DFT results

Compound & Space group & Case & Theory & Result \\
\hline
In$_{2}$GaAs$_{3}$ & I$\bar{4}$m2 & - & PET-OMat-S (machine-learned potential) & lowest optical phonon at the zone centre (negative if imaginary) 50.79 cm⁻¹ \\
Cs$_{4}$ZnCl$_{6}$ & Im$\bar{3}$m & at 3 GPa & PBEsol & lowest optical phonon at the zone centre (negative if imaginary) 27.54 cm⁻¹; mean electronic relative permittivity 2.729 \\
BaCaZr2O6 & Fm-3m & - & PBEsol+U & lowest optical phonon at the zone centre (negative if imaginary) -194.4 cm⁻¹ \\
SbAl$_{3}$PAs$_{3}$ & Pm & - & PET-OMAD-S (machine-learned potential) & lowest optical phonon at the zone centre (negative if imaginary) 56.17 cm⁻¹ \\